Within HSE06, ZrMoSn$_2$S$_8$ (space group No. 12) is found to have a theoretical band gap of 0.00 eV.

Within optB88-vdW, SrMg$_2$InSn (space group No. 107) is found to have a theoretical band gap of 0.00 eV.

Within r2SCAN+SOC, VPd$_3$ (space group No. 221) (biaxial ε$_∥$ = +2.4%, (111) plane) (remark: not the ground state) is found to have a theoretical band gap of 0.00 eV.

Within evGW0@r2SCAN, CdCN$_2$ (cadmium cyanamide) (space group No. 166) is found to have a theoretical band gap of 4.07 eV.

Within r²SCAN, Hf$_3$NbC$_4$ (space group No. 47) is found to have a theoretical band gap of 0.00 eV.

Sc$_4$PSe$_3$ (space group No. 221) (ε$_{biax}$ = +2% in the (111) plane, all other strains zero) was studied in HSE03, where its theoretical band gap equals 0.00 eV.

Ti$_4$IrAg (space group No. 123) (at 2 GPa) was studied in LDA, where its theoretical band gap equals 0.00 eV.

SbTe$_2$ (space group No. 12) was studied in HISS+SOC, where its theoretical band gap equals 0.63 eV.

Zr$_3$S$_2$Se$_4$ (space group No. 146) (ε_[0001] = -1%, uniaxial) was studied in DD-RSH-CAM, where its theoretical band gap equals 1.23 eV.

Within DD-RSH-CAM, Ca$_2$AlTaO$_6$ (space group No. 225) (lattice fixed to that of Sr$_2$AlTaO$_6$) is found to have a theoretical band gap of 6.33 eV.

BiCuSeO (space group No. 129) (ε$_{biax}$ = +1.5% in the (001) plane, all other strains zero) was studied in LDA (remark: doubtful: the gap is so narrow that the bands may be crossed or inverted), where its theoretical band gap equals 0.07 eV. Measurements on unstrained BiCuSeO (ZrSiCuAs type, P4/nmm) find a band gap of 0.82 eV.

MgLa2 (space group Cmcm) (-1% biaxial strain in the (001) plane) was studied in r2SCAN+D3(BJ), where its theoretical band gap equals 0.00 eV.

Ta$_2$SiC (space group No. 44) (lattice fixed to that of W$_2$SiC) was studied in HSE06, where its theoretical band gap equals 0.00 eV.

Within PBEsol, BaAu$_2$Ga$_2$ (space group No. 139) (ε_[001] = +2.25%, uniaxial) is found to have a theoretical band gap of 0.00 eV.

ZnTe (zinc telluride) (space group No. 156) was studied in PBE0+SOC, where its theoretical band gap equals 2.71 eV. Experiment gives ZnTe (zinc blende, F-43m) a band gap of 2.25 eV.

Within PBEsol+DMFT, Heusler TiCo$_2$Al (biaxial ε$_∥$ = +1.2%, (001) plane) is found to have a theoretical band gap of 0.00 eV.

In$_2$Al$_2$NP$_3$ (space group No. 25) (ε_[010] = -1.5%, uniaxial) was studied in HISS, where its theoretical band gap equals 1.18 eV.

TlRbSe (space group No. 216) (lattice fixed to that of CsRbSe) was studied in DD-RSH-CAM, where its theoretical band gap equals 2.49 eV.

MgZr$_2$Zn (space group No. 123) was studied in WC, where its theoretical band gap equals 0.00 eV.

Fr$_2$TiCl$_6$ (space group No. 225) was studied in HSE06, where its theoretical band gap equals 3.65 eV.

Within HSE06, Sc$_3$CoPd$_2$ (space group No. 123) is found to have a theoretical band gap of 0.00 eV.

Within HSE06, K$_2$I$_3$Cl (space group No. 2) is found to have a theoretical band gap of 2.51 eV.

BeMg$_3$Te$_4$ (space group No. 8) (ε_[010] = -1%, uniaxial) was studied in CAM-B3LYP, where its theoretical band gap equals 5.92 eV.

Within PBEsol, Ti$_4$Pt$_4$In$_2$BiSb (space group No. 82) (ε_[110] = +1.5%, uniaxial) is found to have a theoretical band gap of 0.67 eV.

Within LDA, MgCdGe$_2$P$_4$ (space group No. 82) (lattice fixed to that of MgCdSi$_2$P$_4$) is found to have a theoretical band gap of 1.20 eV.

Within HSE06, Nb$_6$InBi (space group No. 200) is found to have a theoretical band gap of 0.00 eV.

Sr$_2$YSbO$_6$ (space group No. 12) (lattice fixed to that of Sr$_2$ScSbO$_6$) was studied in MS2, where its theoretical band gap equals 5.18 eV.

Ga3AlPSb3 (space group Cm) (-1% biaxial strain in the (010) plane) was studied in B1WC, where its theoretical band gap equals 0.75 eV.

CuAlSTe (space group No. 24) was studied in optPBE-vdW, where its theoretical band gap equals 0.85 eV.

Within HSE06, Sc3Ru2Zn (space group P4/mmm) is found to have a theoretical band gap of 0.00 eV.

Within PBEsol, beta-tin (space group No. 141) (ε_[100] = -2.4%, uniaxial) is found to have a theoretical band gap of 0.00 eV. Experiment gives unstrained Sn (I41/amd) a band gap of 0 eV (a metal, no gap).

Within PBEsol, Sn$_2$GeC$_5$ (space group No. 156) is found to have a theoretical band gap of 0.00 eV.